formula  case  functional  remark  result
reaction AlH2(EtCp)* → AlH(EtCp)* + H* on Al-terminated RuAl(100)  -  harmonic transition-state theory on rev-vdW-DF2  this method missed its lab check on barriers  log10(k_1/s⁻¹), forward step, T = 200 °C 3.4; log10(k_1/s⁻¹), forward step, T = 300 °C 5.2; log10(k_1/s⁻¹), forward step, T = 400 °C 6.4; common logarithm of the rate constant of the back reaction in s⁻¹ per site, at 300 °C and unit coverages 11.2; log10 of the reaction probability per gas-surface collision at 300 °C 0.0
hydroxylated α-Al2O3(0001) surface with 15.3 bridging OH groups per nm²  C atom (in C4H12NSi; bonded to 3 H and Si; one of 2 alike) of the adsorbed product of the step O-H* + SiMe2(NMe2)2 → O-SiMe2(NMe2)* + HNMe2, coverage 0.73 per nm²  PBEsol ΔSCF on r²SCAN+rVV10 geometries  not checked against measurements; the product may have lower forms  carbon 1s core-level shift (CLS) vs. the C atom with 3 H and one Si as nearest neighbours in the free SiMe2(NMe2)2 molecule -0.94 eV